Computed values

| crystal | symmetry | system | functional | remark | a_iso(¹⁷O) [MHz] | anisotropic ¹⁷O hyperfine coupling constant b (A∥ = a + 2b) [MHz] | electric quadrupole interaction constant eQV_zz/h of O-17 [MHz] | ∫(ρ↑ − ρ↓) dV over the atom's Voronoi cell [electrons] |
|---|---|---|---|---|---|---|---|---|
| monoclinic ZrO2 | P21/c | vacancy of O next to a vacancy of O, charge +1, spin 1/2, on the O site with 4 Zr at a mean 2.21 Å and the O site with 3 Zr at a mean 2.09 Å, about C1 symmetry, nucleus: O with 3 Zr at 2.06 to 2.12 Å, 3.63 Å from the atom with the most spin | PBEsol on HSE06 geometries | - | -5.87 | -2.39 | 0.79 | 0.037 |
| theta-aluminum(III) oxide | - | V_O center, charge +1, spin 1/2, on the O site with 3 Al at a mean 1.83 Å, about Cs symmetry, nucleus: O with 4 Al at 1.84 to 1.99 Å, 4.19 Å from the atom with the most spin | DD-PBE0 on HSE06 geometries | this charge is never the stable one | -22.4 | -3.29 | -1.80 | 0.025 |